According to HSE06+rVV10 on r2SCAN+rVV10 geometries, single Pt atom on suspended single-layer InSe with one V_Se in the top face (remark: not checked against measurements; a trap on the path costs more to leave; from below, a trap on the path costs more to leave) has a crossing barrier from the upper face to the lower face, with the landed adatom as initial state of 2.06 eV and a crossing barrier from the lower face to the upper face, with the landed adatom as initial state of 0.44 eV.
According to HSE06+rVV10 on r2SCAN+rVV10 geometries, one Bi atom on free-standing graphene with a trivacancy (remark: not checked against measurements; leaving the opening costs more) has a cross-layer diffusion barrier starting at the landing site of 2.61 eV.
At the HSE06+rVV10 on r2SCAN+rVV10 geometries level, single Zr adatom on a free-standing pristine 1T-SnS$_{2}$ monolayer (remark: not checked against measurements; a trap on the path costs more to leave; assumes that the spin changes freely) shows a cross-layer diffusion barrier starting at the landing site of 1.14 eV.
At the rev-vdW-DF2 on r2SCAN+rVV10 geometries level, one Cd atom on free-standing pristine monolayer 1T-ZrS2 (remark: not checked against measurements; may not be converged; assumes that the spin changes freely) shows a cross-layer diffusion barrier starting at the landing site of 3.90 eV.